the study of doping limits (r2SCAN+rVV10, against HSE06's band edges) predicts that Zn3InAl5Se12 in C2, No. 5 has a Fermi-level limit for hole doping, measured upward from the top of the valence band of 1.03 eV, an n-type pinning energy below the CBM of 1.24 eV and a lower of the n-type and p-type doping limits of 1.03 eV.

HSE06 hybrid DFT predicts that Tl2CaCdF6 in Pmma, No. 51 has a calculated lowest direct bandgap of 4.48 eV.